Calculated properties

1. Pb4S2SeTe [C2]: DFT (r2SCAN) lattice parameter along the a axis 8.762 Å, lattice parameter b 8.977 Å, cell parameter along the c axis 7.530 Å
2. PtAuAg2 [Pmm2]: DFT (r2SCAN) lattice parameter along the a axis 2.835 Å, lattice parameter b 4.085 Å, cell parameter along the c axis 5.769 Å, ρ_calc 15.11 g cm⁻³, nearest-neighbor distance averaged over all atoms 2.835 Å, smallest interatomic separation 2.835 Å
3. In3Se2S2 [R3m], P substituting for S (P_{S}) (site 1 of 2), 1 in 8: DFT (r2SCAN) lattice parameter along the a axis 7.968 Å, cell parameter along the c axis 19.93 Å, avg. dopant–NN distance (4 neighbors) 2.582 Å, ΔV_atom/V_atom 0.872 %
4. Ti [P6/mmm], Al substituting for Ti (14-fold site), 1 in 36: DFT (r2SCAN) lattice parameter along the a axis 4.559 Å, cell parameter along the c axis 2.817 Å, avg. dopant–NN distance (14 neighbors) 2.957 Å, ΔV_atom/V_atom -0.636 %
5. Y3Se2 [P-3m1]: DFT (r2SCAN) lattice parameter along the a axis 3.917 Å, cell parameter along the c axis 9.989 Å
6. PdAu2Sn3 [R-3c]: DFT (r2SCAN) lattice parameter along the a axis 7.347 Å, cell parameter along the c axis 16.83 Å
7. NbMo4 [I4/m]: DFT (r2SCAN) lattice parameter along the a axis 7.107 Å, cell parameter along the c axis 3.177 Å, ρ_calc 9.867 g cm⁻³, nearest-neighbor distance averaged over all atoms 2.737 Å, smallest interatomic separation 2.729 Å
8. FePt6Pd [P4/mmm]: DFT (r2SCAN) lattice parameter along the a axis 3.919 Å, cell parameter along the c axis 7.782 Å
9. stannite-type Cu2ZnSnS4, Ag substituting for Zn (Ag_{Zn}), 1 in 4: DFT (r2SCAN) lattice parameter along the a axis 5.423 Å, cell parameter along the c axis 10.89 Å, avg. dopant–NN distance (4 neighbors) 2.487 Å, ΔV_atom/V_atom 1.083 %
10. Pb4S3Te [Pm]: r2SCAN+rVV10 lattice parameter along the a axis 6.187 Å, lattice parameter b 4.290 Å, cell parameter along the c axis 8.645 Å
11. Ta2W9Mo [P-3m1]: DFT (r2SCAN) lattice parameter along the a axis 4.498 Å, cell parameter along the c axis 11.06 Å, ρ_calc 18.10 g cm⁻³, nearest-neighbor distance averaged over all atoms 2.740 Å, smallest interatomic separation 2.724 Å
12. Ga8Te5S3 [P3m1], N substituting for S (N_{S}) (site 2 of 3), 1 in 9: r2SCAN+D3(BJ) lattice parameter along the a axis 3.877 Å, cell parameter along the c axis 32.27 Å, avg. dopant–NN distance (3 neighbors) 1.966 Å, ΔV_atom/V_atom -2.714 %